Calculated properties

Calculations on Cd2BaSb2 (Pnma) (temperature: 300) with r²SCAN+rVV10 yield a lattice thermal conductivity along the c axis at 300 K (BTE, r2SCAN) of 0.61 W m-1 K-1.

Calculations on VRb2CsTe4 (Pnma) (temperature: 300) with r²SCAN+rVV10 yield a lattice thermal conductivity along the c axis at 300 K (BTE, r2SCAN) of 0.27 W m-1 K-1.

With DFT-r2SCAN, we obtain for GaSi4C4N (R3m) (temperature: 300) a lattice thermal conductivity along the c axis at 300 K (BTE, r2SCAN) of 76.09 W m-1 K-1.

With DFT-r2SCAN, we obtain for SmLuO4 (Cm) (temperature: 300) a lattice thermal conductivity along the c axis at 300 K (BTE, r2SCAN) of 11.84 W m-1 K-1 and a relative increase in r²SCAN κ_lat at T = 300 K on removing phonon-isotope scattering of 1.2 %.